{"formula": "Si(111):H (1 H per top Si) after H → Br exchange at 5.2 sites/nm²", "case": "recoil ejection of SiBr from the surface, SiBr group with 3 Si–Si bonds to the solid and its Si at 2.23 Å below the outermost atom, launched as a whole along the outward normal, 1.15 nm² surface cell, T = 0 K", "xc": "r2SCAN+rVV10 on r2SCAN geometries", "remark": "the same calculation in r2SCAN missed its lab check on differences between elements' cohesive energies", "neutral SiBr removal energy at frozen geometry [eV]": 6.46}